monoclinic lead bismuth telluride PbBi₂Te₄ in C2/c, #15, (111̄) surface plane | r²SCAN+rVV10 | surface formation energy: 0.34 J/m²